First-principles data

[PET-MAD-S 1.6 (machine-learned potential)] BaLa₂Cu (P4mm): arithmetic mean of the Voigt and Reuss shear moduli = 11.06 GPa, Hill Young's modulus EH = 28.87 GPa, elastic constant C11 = 46.74 GPa, elastic constant C12 = 12.42 GPa, elastic constant C13 = 17.55 GPa, elastic constant C33 = 34.41 GPa
[PET-MAD-S 1.6 (machine-learned potential)] Y4HfRu (P4/mmm): arithmetic mean of the Voigt and Reuss shear moduli = 26.61 GPa, Hill Young's modulus EH = 68.21 GPa, elastic constant C11 = 124.9 GPa, elastic constant C12 = 10.20 GPa, elastic constant C13 = 32.09 GPa, elastic constant C33 = 74.87 GPa
[GFN1-xTB (tight binding)] InGa4P5 (I-4): arithmetic mean of the Voigt and Reuss shear moduli = 37.97 GPa, Hill Young's modulus EH = 96.87 GPa, elastic constant C11 = 114.3 GPa, elastic constant C12 = 46.08 GPa, elastic constant C13 = 54.94 GPa, elastic constant C33 = 107.3 GPa
[MACE-MPA-0 (machine-learned potential)] Hf₃ZrV₂N₆ (P-6m2): arithmetic mean of the Voigt and Reuss shear moduli = 129.0 GPa, Hill Young's modulus EH = 326.9 GPa, elastic constant C11 = 418.4 GPa, elastic constant C12 = 137.3 GPa, elastic constant C13 = 129.5 GPa, elastic constant C33 = 480.2 GPa
[PET-OMat-S (machine-learned potential)] InAl3Sb3As (R3m): arithmetic mean of the Voigt and Reuss shear moduli = 25.47 GPa, Hill Young's modulus EH = 64.87 GPa, elastic constant C11 = 83.75 GPa, elastic constant C12 = 29.97 GPa, elastic constant C13 = 26.39 GPa, elastic constant C33 = 96.64 GPa
[PET-OMat-S (machine-learned potential)] Ca₂AuSb (P4/mmm): arithmetic mean of the Voigt and Reuss shear moduli = 23.64 GPa, Hill Young's modulus EH = 59.83 GPa, elastic constant C11 = 75.43 GPa, elastic constant C12 = 28.12 GPa, elastic constant C13 = 29.07 GPa, elastic constant C33 = 60.84 GPa
[r2SCAN] Mg3CaO4 (Pmmm): arithmetic mean of the Voigt and Reuss shear moduli = 111.0 GPa, Hill Young's modulus EH = 267.4 GPa, νH = 0.204, speed of sound (longitudinal, polycrystalline) = 9.243 km/s, isotropic aggregate VS = 5.634 km/s
[PET-MAD-S 1.6 (machine-learned potential)] zincblende MgS: arithmetic mean of the Voigt and Reuss shear moduli = 20.69 GPa, Hill Young's modulus EH = 55.45 GPa, elastic constant C11 = 72.72 GPa, elastic constant C12 = 50.51 GPa, elastic constant C44 = 31.34 GPa, νH = 0.340
[PET-MAD-S 1.6 (machine-learned potential)] MgHfIrAl (F-43m): arithmetic mean of the Voigt and Reuss shear moduli = 59.49 GPa, Hill Young's modulus EH = 156.3 GPa, elastic constant C11 = 178.9 GPa, elastic constant C12 = 120.0 GPa, elastic constant C44 = 94.88 GPa, νH = 0.314
[MACE-MPA-0 (machine-learned potential)] Ta₃Ni (Pm-3n): arithmetic mean of the Voigt and Reuss shear moduli = 84.75 GPa, Hill Young's modulus EH = 218.5 GPa, elastic constant C11 = 327.3 GPa, elastic constant C12 = 95.35 GPa, elastic constant C44 = 68.56 GPa, largest normal-mode wavenumber at the simulation cell's Brillouin-zone center = 116.7 1/cm
[PET-OMat-S (machine-learned potential)] Zr₃Pd (Pm-3n): arithmetic mean of the Voigt and Reuss shear moduli = 15.28 GPa, Hill Young's modulus EH = 43.70 GPa, elastic constant C11 = 178.6 GPa, elastic constant C12 = 66.54 GPa, elastic constant C44 = 3.71 GPa, νH = 0.430
[PET-OMAD-S (machine-learned potential)] BiAlS₃ (P2₁/m): arithmetic mean of the Voigt and Reuss shear moduli = 17.41 GPa, Hill Young's modulus EH = 45.47 GPa, νH = 0.306, speed of sound (longitudinal, polycrystalline) = 3.596 km/s, isotropic aggregate VS = 1.902 km/s, Debye temperature (elastic) = 222.8 K
[PET-OMAD-S (machine-learned potential)] PdPt3S4 (Fmmm): arithmetic mean of the Voigt and Reuss shear moduli = 26.40 GPa, Hill Young's modulus EH = 74.04 GPa, largest normal-mode wavenumber at the simulation cell's Brillouin-zone center = 449.9 1/cm, PtS–PdS mixing energy (P42/mmc endmembers as reference) = -2.931 meV per atom, νH = 0.402, speed of sound (longitudinal, polycrystalline) = 4.168 km/s
[PBEsol] Na3InI5Cl (P1): arithmetic mean of the Voigt and Reuss shear moduli = 5.25 GPa, Hill Young's modulus EH = 14.19 GPa, largest normal-mode wavenumber at the simulation cell's Brillouin-zone center = 194.4 1/cm, Na₃InCl₆–Na₃InI₆ mixing energy (R-3 endmembers as reference) = 5.368 meV per atom, νH = 0.352, speed of sound (longitudinal, polycrystalline) = 2.384 km/s
[PET-OMat-S (machine-learned potential)] In3GaAsBi3 (R3m): arithmetic mean of the Voigt and Reuss shear moduli = 14.55 GPa, Hill Young's modulus EH = 38.13 GPa, elastic constant C11 = 56.19 GPa, elastic constant C12 = 24.43 GPa, elastic constant C13 = 18.91 GPa, elastic constant C33 = 63.94 GPa
[PBEsol] SrCaNBr (P6₃mc): arithmetic mean of the Voigt and Reuss shear moduli = 33.15 GPa, Hill Young's modulus EH = 82.86 GPa, elastic constant C11 = 105.5 GPa, elastic constant C12 = 36.52 GPa, elastic constant C13 = 27.41 GPa
[SevenNet-0 (machine-learned potential)] ScSbS (P4/nmm): arithmetic mean of the Voigt and Reuss shear moduli = 20.26 GPa, Hill Young's modulus EH = 54.64 GPa, elastic constant C11 = 107.0 GPa, elastic constant C12 = 60.59 GPa, elastic constant C13 = 31.44 GPa, elastic constant C33 = 90.42 GPa
[PBEsol] KNa₂Au₃Sb₂ (R-3m): arithmetic mean of the Voigt and Reuss shear moduli = 15.97 GPa, Hill Young's modulus EH = 40.73 GPa, elastic constant C11 = 52.56 GPa, elastic constant C12 = 24.14 GPa, elastic constant C13 = 18.53 GPa, elastic constant C33 = 45.96 GPa
[PET-OMAD-S (machine-learned potential)] HfCu (Pmma) (remark: doubtful): arithmetic mean of the Voigt and Reuss shear moduli = 31.87 GPa, Hill Young's modulus EH = 88.18 GPa, νH = 0.384, speed of sound (longitudinal, polycrystalline) = 3.706 km/s, isotropic aggregate VS = 1.610 km/s, Debye temperature (elastic) = 213.3 K
[MACE-MPA-0 (machine-learned potential)] ordered La₃As₁.₅P₀.₅ (Cm): arithmetic mean of the Voigt and Reuss shear moduli = 14.75 GPa, Hill Young's modulus EH = 38.63 GPa, largest normal-mode wavenumber at the simulation cell's Brillouin-zone center = 231.0 1/cm, La₃P₂–La₃As₂ mixing energy (P-3m1 endmembers as reference) = 0.205 meV per atom, νH = 0.309, speed of sound (longitudinal, polycrystalline) = 3.137 km/s
[r2SCAN] MgScNO (P4/mmm): arithmetic mean of the Voigt and Reuss shear moduli = 147.4 GPa, Hill Young's modulus EH = 351.1 GPa, elastic constant C11 = 393.5 GPa, elastic constant C12 = 65.13 GPa, elastic constant C13 = 105.7 GPa
[PBEsol] double perovskite Cs₂NaLuBr₆: arithmetic mean of the Voigt and Reuss shear moduli = 9.73 GPa, Hill Young's modulus EH = 24.75 GPa, elastic constant C11 = 37.55 GPa, elastic constant C12 = 8.40 GPa, elastic constant C44 = 7.38 GPa
[PET-OMat-S (machine-learned potential)] HfRuVN3 (Imm2) (remark: doubtful: the cell is unstable against strain in DFT): arithmetic mean of the Voigt and Reuss shear moduli = 51.12 GPa, Hill Young's modulus EH = 143.1 GPa, νH = 0.400, speed of sound (longitudinal, polycrystalline) = 5.662 km/s, isotropic aggregate VS = 2.312 km/s, Debye temperature (elastic) = 352.7 K
[MACE-MPA-0 (machine-learned potential)] ZnZrO₃ (R3c): arithmetic mean of the Voigt and Reuss shear moduli = 61.80 GPa, Hill Young's modulus EH = 162.6 GPa, elastic constant C11 = 256.6 GPa, elastic constant C12 = 125.1 GPa, elastic constant C13 = 95.31 GPa, elastic constant C33 = 198.6 GPa
[PBEsol] KRbNa₂Se₂ (P4mm): arithmetic mean of the Voigt and Reuss shear moduli = 11.34 GPa, Hill Young's modulus EH = 28.92 GPa, elastic constant C11 = 40.22 GPa, elastic constant C12 = 6.69 GPa, elastic constant C13 = 16.29 GPa
[PET-MAD-S 1.6 (machine-learned potential)] BaZnOTe (P3m1): arithmetic mean of the Voigt and Reuss shear moduli = 19.86 GPa, Hill Young's modulus EH = 52.29 GPa, elastic constant C11 = 89.83 GPa, elastic constant C12 = 42.46 GPa, elastic constant C13 = 28.90 GPa, elastic constant C33 = 60.93 GPa
[PET-OMAD-S (machine-learned potential)] ZrSc₇Sb₄ (I-42m): arithmetic mean of the Voigt and Reuss shear moduli = 38.41 GPa, Hill Young's modulus EH = 98.56 GPa, largest normal-mode wavenumber at the simulation cell's Brillouin-zone center = 284.2 1/cm, Sc₂Sb–Zr₂Sb mixing energy (P4/nmm endmembers as reference) = -5.391 meV per atom, νH = 0.283, speed of sound (longitudinal, polycrystalline) = 4.790 km/s
[Stillinger-Weber (force field)] Zn₃SeTe₂ (Imm2): arithmetic mean of the Voigt and Reuss shear moduli = 28.25 GPa, Hill Young's modulus EH = 74.57 GPa, νH = 0.320, speed of sound (longitudinal, polycrystalline) = 4.385 km/s, isotropic aggregate VS = 2.256 km/s, Debye temperature (elastic) = 252.5 K
[MACE-MPA-0 (machine-learned potential)] YRu₂AsSi (I4mm): arithmetic mean of the Voigt and Reuss shear moduli = 67.96 GPa, Hill Young's modulus EH = 174.0 GPa, elastic constant C11 = 217.9 GPa, elastic constant C12 = 81.18 GPa, elastic constant C13 = 89.69 GPa, elastic constant C33 = 230.1 GPa
[PET-OMAD-S (machine-learned potential)] Ga₄Al₂N₃P₃ (P3m1): arithmetic mean of the Voigt and Reuss shear moduli = 55.34 GPa, Hill Young's modulus EH = 142.7 GPa, elastic constant C11 = 181.0 GPa, elastic constant C12 = 72.44 GPa, elastic constant C13 = 69.03 GPa, elastic constant C33 = 239.0 GPa
[r2SCAN] Ba2Mg2SiGe (Pmc21): arithmetic mean of the Voigt and Reuss shear moduli = 20.95 GPa, Hill Young's modulus EH = 51.73 GPa, νH = 0.234, speed of sound (longitudinal, polycrystalline) = 3.811 km/s, isotropic aggregate VS = 2.245 km/s
[PET-OMAD-S (machine-learned potential)] Ca₆S₅Te (C2/m): arithmetic mean of the Voigt and Reuss shear moduli = 35.97 GPa, Hill Young's modulus EH = 88.28 GPa, νH = 0.227, speed of sound (longitudinal, polycrystalline) = 5.754 km/s, isotropic aggregate VS = 3.418 km/s, Debye temperature (elastic) = 392.0 K